First-principles data

[DFT (r2SCAN)] Zr2Te4O11Br2 [P-1]: r2SCAN-calculated ε_inf = 4.64
[isotropic Eliashberg theory in PBEsol] Mg3Ga [Pm-3m]: T_c (isotropic Migdal–Eliashberg) = 0.7 K
[r²SCAN+D4] monoclinic LiCd2BrCl4 [#8]: total magnetic moment per atom = 0.00 μB per atom
[r²SCAN+rVV10] tetragonal sodium indium selenide (NaInSe2) [#122]: formation energy = -0.97 eV per atom